Computed values

TaSiC2 (space group P63mc)
functional: MACE-MPA-0 (machine-learned potential)
frequency of the lowest Γ-point optical mode (negative values denote imaginary frequencies): 52.46 cm⁻¹

Mg3NP (space group Pnma)
functional: PET-OMAD-S (machine-learned potential)
frequency of the lowest Γ-point optical mode (negative values denote imaginary frequencies): 53.34 cm⁻¹